First-principles data

- triclinic NbTaN in P1, triclinic: PET-MAD-S 1.6 (machine-learned potential) compression modulus 230 GPa
- InGaScAlO6 in Cm: MACE-MPA-0 (machine-learned potential) compression modulus 135 GPa
- In3AsP2 in Cc: DFT (PBEsol) compression modulus 63 GPa
- Ti2Cu12AlNi in Fmm2: MACE-MPA-0 (machine-learned potential) compression modulus 138 GPa
- rhombohedral Sn2ZnMgO6 in R3, rhombohedral: MACE-MPA-0 (machine-learned potential) compression modulus 146 GPa
- trigonal Ga4TeSSe2 in P3m1, trigonal: r2SCAN+D3(BJ) compression modulus 31 GPa
- monoclinic In3TeSeS in Cm, monoclinic: PET-MAD-S 1.6+D3(BJ) (machine-learned potential) compression modulus 25 GPa
- Zn3HgTe4 in P-43m: MACE-MPA-0 (machine-learned potential) compression modulus 42 GPa
- orthorhombic AgCoSiGe in Pmc21, orthorhombic: PET-OMat-S (machine-learned potential) compression modulus 102 GPa
- cubic Si3GeC4 in Pm-3m, cubic: MACE-MPA-0 (machine-learned potential) compression modulus 177 GPa
- orthorhombic SnCoSc in Fmmm, orthorhombic: DFT (PBEsol) compression modulus 111 GPa
- hexagonal Fe6ZrSi5Ge in P-6m2, hexagonal: MACE-MPA-0 (machine-learned potential) (remark: not the ground state) compression modulus 164 GPa
- tetragonal CeLaB4C4 in P4/m, tetragonal: SevenNet-0 (machine-learned potential) compression modulus 145 GPa
- monoclinic CrAlTi3N5 in Cm, monoclinic: PET-OMat-S (machine-learned potential) compression modulus 242 GPa
- monoclinic Y2GeI2 in C2/m, monoclinic: PET-OMAD-S+D3(BJ) (machine-learned potential) compression modulus 32 GPa
- CsCl-type CuSc: DFT (PBEsol) compression modulus 99 GPa